Calculated properties

rutile SnO2 in P42/mnm, Zn on Sn's site, net spin 3 μB at charge +1 and 2 μB at charge 0 by HISS + one-dimensional multiphonon theory with HSE06 coupling (remark: the same atoms are lower as another defect; such values missed their lab check badly, and real capture can be far faster) → direct MPE hole capture cross section at 300 K (initial charge 0) 7.5e-16 cm²
monoclinic HfO$_{2}$, pair made of S on the O site and a vacant O site, on the O site with 3 Hf neighbours at a mean 2.08 Å and the O site with 3 Hf neighbours at a mean 2.08 Å, net spin 0 μB at charge 0 and 1 μB at charge -1, in a metastable form at charge 0 by HISS + one-dimensional multiphonon theory with HSE06 coupling (remark: one charge is never the lowest (negative U); near or past the s-wave limit, so it only shows fast capture; such values missed their lab check badly, and real capture can be far faster) → direct nonradiative multiphonon electron capture cross section at T = 300 K, initial charge state 0 1.1e-14 cm²
diamond-cubic Ge in Fd-3m, pair made of a substitutional As impurity and a substitutional P impurity, net spin 1 μB at charge +1 and 0 μB at charge 0, in a metastable form at charge 0 by HSE06 + one-dimensional multiphonon theory (remark: the pair isn't bound at some charges; such values missed their lab check badly, and real capture can be far faster) → direct MPE hole capture cross section at 300 K (initial charge 0) 5e-16 cm², direct MPE hole capture cross section at 150 K (initial charge 0) 7.7e-17 cm², direct MPE hole capture cross section at 450 K (initial charge 0) 9.7e-16 cm², hole capture coefficient C$_{p}$ at 300 K by direct multiphonon capture, initial charge state 0 9.4e-09 cm³/s, apparent activation energy E$_{σ}$ for hole capture at charge 0, from the cross-section near 300 K 0.05 eV
w-AlN, pair made of B on the Al site and a vacant N site, net spin 0 μB at charge +3 and 1 μB at charge +2 by r2SCAN + one-dimensional multiphonon theory with HSE06 coupling (remark: the repulsion is overstated; such values missed their lab check badly, and real capture can be far faster) → direct MPE hole capture cross section at 300 K (initial charge +2) 1.4e-22 cm²